Crystal	Symmetry	System	Theory	Remark	Result
clean Mo(110) surface	-	reaction [C5H7O2]* + Mo(PhEt)2 → [C5H7O2]Mo(PhEt)* + PhEt (Mo(PhEt)2 = bis(ethylbenzene)molybdenum) at a full inhibitor layer of acetylacetone (enol) (bound by Hacac → C5H7O2* + ½ H2; 3.3 per nm²), less one molecule per cell,, A = 1.54 nm² per cell	r2SCAN+rVV10	not checked against measurements; from a constrained structure, not a true saddle	transition-state energy relative to the separated reactants 1.18 eV; E_TS − E_IS, with the adsorbed state as initial state (IS) 2.12 eV
gaseous TaH4	-	name: tantalum tetrahydride	ωB97M-V without VV10//ωB97X-D3(BJ)	-	total dipole moment 0.00 D
the gas-phase reaction Sn(nPr)4 → SnH(nPr)3 + propene	-	-	ωB97M(2)//PBE0-D3(BJ)	not checked against measurements	heat of reaction at 298 K (ΔH, negative if exothermic) 104.5 kJ mol⁻¹
single Al adatom at an In-substituted B-type step of Al(111), with every second edge atom replaced by In	-	-	transition-state theory on PBEsol with r2SCAN+rVV10's prefactor	the same calculation in r2SCAN+rVV10 missed its lab check on barriers; the adatom is metastable, as it's lower once it enters or rearranges the surface; the added element's arrangement is assumed; the prefactor is assumed, and may be tenfold off; only a scale, as the barrier is under 3 kT	Γ_ex per path for step descent at 250 °C 2.7e+11 s⁻¹; Γ_ex per path for step descent at 400 °C 4.6e+11 s⁻¹
amorphous Ga-Zn-O with Ga:Zn = 1:1	-	Zn atom (bonded to 4 O; 3.22 Å from the defect) at an O vacancy (charge 0; the missing O was bonded to 3 Ga; nearest metals Ga at 1.5 Å, Ga at 1.7 Å, Ga at 2.7 Å, Zn at 3.1 Å and Zn at 3.2 Å)	HSE06 on r2SCAN geometries	such values missed their lab check; a learned potential made the glass	C_Q (e²qQ/h) of ⁶⁷Zn -26.7 MHz
3C-SiC	F-43m	tantalum dopant on a silicon site (TaSi)	r2SCAN with HSE06 band edges + a hydrogenic model with r2SCAN's band mass	spin-orbit coupling matters here, and is left out; less sure for a partly filled d or f shell	donor level (+/0) above E_v 2.19 eV; donor level (+/0) below E_c 0.04 eV
cubic Laves phase HfMo2	-	(111) single crystal, transport along [10-1], fully diffuse surface scattering (p = 0)	r2SCAN + a Boltzmann size-effect model	not checked against measurements; its bulk resistivity comes from a calculation that missed its lab check	295 K resistivity of a 5 nm-thick film 21.6 μΩ·cm; 295 K resistivity of a 10 nm-thick film 17.0 μΩ·cm; 295 K resistivity of a 20 nm-thick film 14.5 μΩ·cm
bare Rh(111)	-	reaction MoCl5 → MoCl4* + Cl*, 0.99 nm² cell	r2SCAN+rVV10	r2SCAN+rVV10's magnetism here may be an artefact	d_TS(Mo–Cl) of the bond cleaved in the reaction 3.23 Å; lower bound on the imaginary frequency along the reaction coordinate at the transition state 99 cm⁻¹; ZPE(TS) − ZPE(separated reactants) 0.00 eV
reaction Al(CH3CH(CH2)CH3)3Br* + TiBr3* → Al(CH3CH(CH2)CH3)2Br* + Ti(CH3CH(CH2)CH3)Br3* on Al-terminated γ-TiAl(110)	-	-	harmonic transition-state theory on RPBE//rev-vdW-DF2	-	log10(k_rev/s⁻¹) at 300 °C, per site at unit coverages 3.0
amorphous InGaZnO4	-	O atom (neighbours Ga at 1.79 Å (which has 4 O), Zn at 1.90 Å (5 O), Zn at 2.05 Å (5 O)), defect-free, quenched sample 3, 1 eV broadening, energy scale calibrated to ZnO's measured peak	LAK with a full core hole on r2SCAN geometries	such values missed their lab check; a learned potential made the glass	X-ray absorption onset E_onset at the O K edge (0.25 Mb criterion) 531.74 eV; O K-edge absorption centroid position in the 528–548 eV window 538.78 eV; energy position of peak 1 of 4 in the O K-edge X-ray absorption near-edge structure 534.0 eV; O K-edge absorption peak energy (2nd of 4 peaks) 538.9 eV; O K-edge XAS peak energy E_peak (3rd of 4) 542.9 eV; X-ray absorption peak energy E_p (O K edge, 4th of 4 peaks) 544.9 eV
clean TiN(100) surface	-	reaction HfCp2Me2 → Hf(C5H5)Me2* + C5H5* (HfCp2Me2 = bis(cyclopentadienyl)dimethylhafnium), A = 1.16 nm² per cell	rev-vdW-DF2//r2SCAN+rVV10	not checked against measurements	ΔE_rxn (separated reactants → adsorbed products) -0.72 eV
the gas-phase dissociation SiF3(NEt2)⁻ → SiF2(NEt2) + F⁻	-	-	ωB97M-V//ωB97X-D3(BJ)	not checked against measurements; the ion is at best metastable; a dipole-bound anion wouldn't show in this basis	energy change on dissociation at 0 K 2.87 eV
zinc-blende InP	F-43m	Hf on In's site, charge +1, no free-carrier scattering, 1e20 defects/cm³	PBEsol (partly with r2SCAN force constants) + T-matrix and Boltzmann transport	the same calculation in r2SCAN missed its lab check on dopants that give free carriers; the defect's scattering is probably a little low	phononic thermal conductivity k_ph at 200 K 32.7 W/m-K; phononic thermal conductivity k_ph at 400 K 18.2 W/m-K; phononic thermal conductivity k_ph at 600 K 12.3 W/m-K
monoclinic (P21/c) ZrO2 with La on 6.25% and Gd on 6.25% of cation sites and compensating vacancies on 3.12% of O sites	-	fully relaxed Zr28La2Gd2O62 supercell, one special quasi-random structure	HSE06 on r2SCAN+rVV10 geometries	not checked against measurements; the polar phase is strongly distorted	energy above the polar orthorhombic phase (Pca2_1) -23.6 meV per formula unit
monoclinic HfO2(001) sandwiched between Ti3AlC(001) electrodes	-	C atom (bonded to 6 Ti at 2.02 to 2.21 Å; 3.0 Å from the defect's centre; 1.9 Å into the electrode from the electrode's outer plane) at interstitial O (4.1 Å into the electrode from the electrode's outer plane) in a stack	LAK ΔSCF on r2SCAN geometries	atoms' shifts narrowly missed their lab check; one small model of the interface; the stack's own moments are left out	C 1s CLS vs. the same atom with the defect absent 0.05 eV
GeSi3	P-4m2	carbon dopant on a silicon site (CSi), ordered alloy, 4-fold Si-coordinated 1c site, mean host bond length 2.36 Å	hybrid DFT (HSE06)	this method missed its lab check	only stable charge state 0.00 e
Si0.5Ge0.5(001)-(2×1) at the Si in-plane lattice parameter (ε = −2.0%), otherwise clean	-	reaction Cl* + H* → HCl(g) (recombinative desorption) at the two atoms of one dimer (Si-Cl and Ge-H), A = 2.36 nm² per surface cell	RPBE//r2SCAN+rVV10	r2SCAN+rVV10 missed its lab check on barriers; no saddle was found; one random arrangement of the alloy	energy barrier 1.82 eV; energetic span of the reaction path, desorption included (largest rise from any state to a later one) 2.00 eV
gas-phase SiCl2⁺ production via e⁻ + SiCl2(NH2) → SiCl2⁺ + NH2 + 2e⁻	-	-	PBE0-D3(BJ)//ωB97X-D3(BJ)	not checked against measurements	minimum energy thermochemically required for the reaction at 0 K 12.29 eV
metathesis reaction MoBr4 + BH3 → MoHBr3 + BH2Br in the gas phase	-	-	collision-limit rate theory on r2SCAN-D4//ωB97X-D3(BJ)	not checked against measurements; no saddle was found, and the real rate may be far lower	upper bound on log10(k_∞/cm³ molecule⁻¹ s⁻¹) at 100 °C -12.3; upper bound on log10(k_∞/cm³ molecule⁻¹ s⁻¹) at 200 °C -11.2; upper bound on log10(k_∞/cm³ molecule⁻¹ s⁻¹) at 300 °C -10.5; upper bound on log10(k_∞/cm³ molecule⁻¹ s⁻¹) at 400 °C -10.0
Si-terminated bare CoSi2(111) surface (outermost trilayer Si-Co-Si)	-	Al atom (in C2H5Al; bonded to C, and to 3 Si and 3 Co of the surface) of reacted AlEt3 (split into C2H5Al (on Co and Si) and 2 × C2H5 (on Si)), surface coverage 0.91 nm⁻²	r2SCAN ΔSCF on r2SCAN+rVV10 geometries	its lab check passed, but had no case like this; its calibration, in a metal, may not carry over; other products may be lower	E_B(Al 2p3/2) (E_F = 0, calibrated to one experimental line) 72.51 eV
gas-phase reaction Si(CH3)2(N(CH3)2)2 + Si(OCH3)(OSiH3)3 → Si(CH3)2(N(CH3)2)(OSi(OSiH3)3) + N(CH3)3	-	second reactant: a molecular model of a methoxy group; surface modeled: silica	r2SCAN-D4//ωB97X-D3(BJ)	not checked against measurements	ΔH‡(298 K) relative to separated reactants on the singlet surface 241.5 kJ mol⁻¹
clean bixbyite In2O3(111)	-	reaction In(HCOO)2* + HCOOH(g) → In(HCOO)3* + H* (on O) at a top In atom (originally bonded to 5 O), surface area of 1.78 nm² per cell	rev-vdW-DF2//r2SCAN+rVV10	not checked against measurements; a state may be metastable; the last uptake includes an O atom's return to its site	energy change on ligand uptake -0.88 eV
the sublimation 1/2 Ga2(C2H4S2)2(Me)2(s) → GaC3H7S2(g) (C2H4S2 has SMILES [S-]CC[S-])	-	molecular crystal, space group P-1, 1 formula unit per primitive cell	rev-vdW-DF2	this method missed its lab check on differences between like compounds; probably too high, as the crystal has no thermal expansion or disorder; a free molecule has an imaginary mode	entropy change from crystal to vapour at 298 K and a pressure of 1 bar 207 J/(mol K)
diamond cubic Si	Fd-3m	Nb on Si's site, charge 0, spin 1/2, about D2d symmetry, nucleus: Nb with 4 Si at 2.51 to 2.52 Å, part of the defect and with the most spin	hybrid DFT (HSE06)	transition-metal guests' couplings missed their lab check; the orbital term is left out, and may be large	A_dip(⁹³Nb) in the convention A∥ = A_iso + 2A_dip -63.7 MHz